DFT results

HSE gives a neutral Zr vacancy (site 3 of 3) in HfZr3NbN5 (R3m) (30-atom cell, from the pure elements) (remark: doubtful: it includes the strain energy of another functional's geometry) a formation enthalpy of 2.68 eV.
r2SCAN+D3(BJ) gives a neutral In monovacancy in ordered LiIn0.5Al0.5Se2 (I-42m) (vs. pure elements, 40 atoms/cell) (remark: doubtful: it includes the strain energy of another functional's geometry) a formation enthalpy of 5.02 eV.